First-principles data

With HSE06 on r2SCAN+rVV10 geometries, we obtain for bilayer SnSe₂ (antiparallel, AbC AcB stacking) (under 2 GPa of vertical compressive stress, atomic planes lettered upward, capitals mark anions) (remark: not checked against measurements) a difference in mean electrostatic potential at the atomic sites (upper layer minus lower) of 32.2 mV.
Calculations on an antiparallel bilayer of SnS2 in AbC AcB stacking (under a vertical pressure of 2 GPa, sites lettered from the bottom, anions in capitals) with rev-vdW-DF2 with spin-orbit coupling (remark: not checked against measurements) yield a difference in mean electrostatic potential at the atomic sites (upper layer minus lower) of 41.2 mV.
With HSE06 on r2SCAN+rVV10 geometries, we obtain for bilayer HfSe₂ (antiparallel, AbC AcB stacking) (under 8 GPa of vertical compressive stress, atomic planes lettered upward, capitals mark anions) (remark: not checked against measurements) a difference in mean electrostatic potential at the atomic sites (upper layer minus lower) of 49.3 mV.
Calculations on an α-In₂Se₃-type In₂S₃ bilayer with AbBcA BaCcB stacking and the fourfold-coordinated cations of both layers away from the interface (stacking written from the bottom layer up, anion sites capitalized) with HSE06 on r2SCAN+rVV10 geometries (remark: not checked against measurements; a layer's own planes slip at some shifts, so it may keep its form only by symmetry) yield a difference in mean electrostatic potential at the atomic sites (upper layer minus lower) of -10.1 mV.